Simulation summary

We ran r2SCAN+U on triclinic TiV7O12 [No. 1] and found that its C44 is 85.1 GPa, its C55 is 84.6 GPa, its C66 is 106 GPa, its C14 is -4.6 GPa, its C15 is -2.8 GPa and its C16 is 1.3 GPa. We ran r2SCAN on tetragonal ordered HfPdAgIn0.5Al0.5 [No. 115] and found that its C11 is 217 GPa, its C12 is 79.4 GPa, its C13 is 138 GPa, its C33 is 155 GPa, its C44 is 71.0 GPa and its C66 is 11.9 GPa. When tetragonal MgZrAu2 [No. 123] is calculated with r2SCAN, the CIELAB lightness L* is 77, the CIELAB red-green coordinate a* is -1, the b* coordinate in CIELAB colour space is 7 and the chroma in the CIE L*a*b* colour space is 7. When SrCaAg3 [Cmcm] is calculated with r2SCAN, the main component V_zz of the EFG tensor at Sr is 0.78 ×10²¹ V/m², the (V_xx − V_yy)/V_zz at the Sr site is 0.69, the unsigned quadrupole coupling constant (QCC) of Sr is 5.74 MHz, the highest Sr NQR frequency is 0.919 MHz, the main component V_zz of the EFG tensor at Ca is 0.39 ×10²¹ V/m² and the (V_xx − V_yy)/V_zz at the Ca site is 0.88.